interstitial H atom near the interface of Al₂O₃ with In₀.₅Ga₀.₅As(110), 0.3 Å into the amorphous Al2O3 from interface 2, the lower (110) face of In0.5Ga0.5As against Al2O3, bonded to 1 As at charge +1, bonded to 1 As at charge -1 / r2SCAN (remark: one site in one model; one charge is only metastable; the glass itself may hold the carrier; includes a wider rearrangement of the stack; the same calculation in HSE06 missed its lab check) / 0/-1 CTL relative to the In₀.₅Ga₀.₅As VBM 0.77 eV
P vacancy (V_P) near the heterojunction of pseudomorphic In₀.₅Ga₀.₅As with InP(001), z = 2.3 Å into InP, with z = 0 at interface 1 / TASK (remark: one site in one model; one charge is only metastable; the same calculation in HSE06 missed its lab check) / +3/+2 CTL relative to the In₀.₅Ga₀.₅As VBM -0.23 eV / +3/+1 CTL relative to the In₀.₅Ga₀.₅As VBM -0.50 eV / +2/+1 CTL relative to the In₀.₅Ga₀.₅As VBM -0.76 eV